Calculations on a (411)-oriented surface of MnFe7 (space group Im-3m) with DFT-r2SCAN yield a γ_surf of 2.34 J m⁻².
Calculations on a (110)-oriented surface of Ca2NiAlO5 (space group Ima2) with DFT-r2SCAN yield a γ_surf of 1.27 J m⁻².
With r²SCAN+rVV10, we obtain for the (310) surface of Ga2AlAsSe3 (space group Cm) a γ_surf of 0.70 J m⁻².
With r²SCAN+rVV10, we obtain for a (010)-oriented surface of CsLiSO3·2H2O (space group Cm) a γ_surf of 0.53 J m⁻².
Calculations on the (100) surface of MnRh4Sn6 (space group I-42m) with DFT-r2SCAN yield a γ_surf of 1.09 J m⁻².
With DFT-r2SCAN, we obtain for a (10-10)-oriented surface of TiMnFe4 (space group P-3m1) a γ_surf of 2.35 J m⁻².
With DFT-r2SCAN, we obtain for a (10-1)-oriented surface of K3SbO4 (space group P2/c) a γ_surf of 0.33 J m⁻².
Calculations on a (201)-oriented surface of RbCu2I3 (space group Cmcm) with r²SCAN+rVV10 yield a γ_surf of 0.21 J m⁻².
With DFT-r2SCAN, we obtain for a (01-13)-oriented surface of GaAlN2 (space group P3m1) a γ_surf of 2.73 J m⁻².
Calculations on a (211)-oriented surface of Co2B (space group I4/mcm) with DFT-r2SCAN yield a γ_surf of 2.61 J m⁻².
Calculations on the (110) surface of MoZnAl2 (space group I-4m2) with DFT-r2SCAN yield a γ_surf of 2.16 J m⁻².
Calculations on the (101) surface of SbSeBr (space group Pnma) with r²SCAN+rVV10 yield a γ_surf of 0.20 J m⁻².
With DFT-r2SCAN, we obtain for the (111) surface of Nb4FeP (space group P4/nbm) a γ_surf of 2.65 J m⁻².
With r²SCAN+rVV10, we obtain for a (021)-oriented surface of C6H14N4 (space group C2/c) a γ_surf of 0.17 J m⁻².
Calculations on the (411) surface of FeCo8 (space group I4/mmm) with DFT-r2SCAN yield a γ_surf of 2.64 J m⁻².
Calculations on a (101)-oriented surface of P4O7Se (space group P-1) with r²SCAN+rVV10 yield a γ_surf of 0.14 J m⁻².
With DFT-r2SCAN, we obtain for a (10-12)-oriented surface of Sc5Ge3 (space group P63/mcm) a γ_surf of 1.36 J m⁻².
Calculations on a (110)-oriented surface of V2IrB2 (space group Pnnm) with DFT-r2SCAN yield a γ_surf of 3.22 J m⁻².
With DFT-r2SCAN, we obtain for a (151)-oriented surface of MnNi5 (space group Cmmm) a γ_surf of 2.44 J m⁻².
With DFT-r2SCAN, we obtain for a (110)-oriented surface of ZrWN2 (space group P4/mmm) (remark: perhaps lowered by a distortion) a γ_surf of 1.06 J m⁻².
Calculations on a (101)-oriented surface of SrB4S7 (space group Pmn21) with DFT-r2SCAN (remark: may be polar) yield a γ_surf of 0.53 J m⁻².
With r²SCAN+rVV10, we obtain for a (01-15)-oriented surface of Ba2CaB6O12 (space group R-3) a γ_surf of 0.58 J m⁻².
Calculations on the (10-12) surface of Ba3MnN3 (space group P63/m) with DFT-r2SCAN yield a γ_surf of 0.55 J m⁻².
Calculations on the (331) surface of NiSi2 (space group Fm-3m) (no spin) with DFT-r2SCAN yield a γ_surf of 1.24 J m⁻².